DFT results

We ran DFT-PBEsol on S diffusion along the Σ17 (410)[001] symmetric tilt grain boundary in fcc Cu (remark: the same calculation in r2SCAN missed its lab check; may depend on the cell's width) and found that its migration energy of the S interstitial or interstitialcy along [1-40] is 1.26 eV.